Simulation summary

When *HCHO → *HCO + *H over W(110) is calculated with harmonic transition-state theory on optB88-vdW//rev-vdW-DF2 (remark: the same calculation in rev-vdW-DF2 missed its lab check on barriers), the log10 k_fwd (s⁻¹) at 200 °C is 10.2, the log10 k_fwd (s⁻¹) at 300 °C is 10.7, the log10 k_fwd (s⁻¹) at 400 °C is 11.1, the base-10 logarithm of the per-site reverse rate constant in s⁻¹ at 300 °C and unit coverages is 5.0 and the log10 of the reactive sticking coefficient at 300 °C is 0.0.